First-principles data

Calculations on a freestanding Hf0.5Zr0.5O2 membrane with (111) faces and 8 cation layers, derived from the centrosymmetric Pbcn polymorph (indexed on a 4.9 × 5.7 × 5.2 Å cell, Hf and Zr in alternate planes, bare) with r2SCAN on r2SCAN+rVV10 geometries (remark: not checked against measurements; it may have no barrier to the lower form; only metastable) yield a surface energy σ (mean of both faces) of 1.40 J m-2, an energy above the bulk monoclinic (P21/c) polymorph of 371.7 meV per cation and a vacuum-level difference ΔE_vac between the two sides (absolute value) of 0.25 eV.